Computed values

Cd$_2$InNaS$_4$ (space group I$\bar{4}$2m) by PET-OMAD-S (machine-learned potential) → compression modulus 48 GPa
Cu2HgGeS3Se (space group Cm), (010) surface, 11.7 Å film by GGA-PBEsol → CBM depth below vacuum 4.93 eV
CaMg4Sn3 (space group P4/mmm), neutral Ca-on-Sn antisite (8-fold site), 32-atom cell, from the pure elements by BEEF-vdW (remark: doubtful: it includes the strain energy of another functional's geometry) → energy of formation 3.28 eV
(010) BiCdClS$_2$ surface (space group C2/m), 7.9 Å slab by PET-OMAD-S (machine-learned potential) → surface energy γ 0.32 J m-2
CaGa$_2$Ni$_2$ (space group Fmmm) by MACE-MPA-0 (machine-learned potential) → average volume per atom 17.1 Å³ per atom
Br$_3$InK (space group P$\bar{3}$), calcium substituting for potassium (Ca$_{\mathrm{K}}$) (9-fold site), on 1 of 8 sublattice sites by HSE → lattice parameter a 8.661 Å, lattice constant c 10.97 Å, average bond length at the dopant site (9 nearest neighbors) 3.269 Å, relative change in mean atomic volume -0.831 %
(010) Al$_2$GaSb$_3$ surface (space group Cc), 6.5 Å slab by HISS+SOC → CBM depth below vacuum 4.70 eV
BaScSi (space group P4/nmm) by MGGAC → DOS within ~0.2 eV of E$_F$ 0.975 states/eV per atom
Yb4Rh7As6 (space group Im-3m), neutral As vacancy, 34-atom cell by GGA-PBEsol (remark: doubtful: the run may have ended in a false, metastable or unconverged electronic or spin state) → DOS within ~0.4 eV of E$_F$ 3.469 states/eV per atom, net spin magnetization integrated over the cell 0.027 μB
AgAuScY (space group P4mm) by r²SCAN → average volume per atom 21.5 Å³ per atom
AgFr$_3$K$_2$Sb$_2$ (space group R$\bar{3}$m) by r²SCAN → hole effective mass (harmonic mean over directions) 1.308 m0, modulus of rigidity (Hill average) 8.34 GPa, E$_{Hill}$ 21.21 GPa, elastic stiffness coefficient c$_{11}$ 29.21 GPa, elastic stiffness coefficient c$_{12}$ 10.58 GPa, elastic stiffness coefficient c$_{13}$ 5.62 GPa
SiW$_2$ (space group I4/mcm), gallium substituting for silicon (Ga$_{\mathrm{Si}}$), on 1 of 8 sublattice sites by GGA-PBEsol → DOS within ~0.4 eV of E$_F$ 0.600 states/eV per atom
CoAl6 (space group P-1) by MEAM (force field) → average volume per atom 15.2 Å³ per atom
Na$_2$PSe$_3$ (space group Cmce), nitrogen substituting for phosphorus (N$_{\mathrm{P}}$), on 1 of 4 sublattice sites by HSE → computed largest energy gap near the Fermi level 1.982 eV, computed energy of the lowest unoccupied state relative to the highest occupied state 1.982 eV
BeS$_2$Zn (space group Cm) by GGA-PBEsol → hole effective mass (harmonic mean over directions) 0.464 m0, modulus of rigidity (Hill average) 44.93 GPa, E$_{Hill}$ 114.8 GPa, Poisson's ratio ν$_H$ in the Hill approximation 0.278, longitudinal acoustic velocity (polycrystalline average) 6.507 km/s, S-wave velocity of the polycrystalline material 3.611 km/s
marrite (AgAsPbS$_3$), (001)-oriented surface, 3.6 Å slab by MACE-MPA-0 (machine-learned potential) → surface energy γ 0.16 J m-2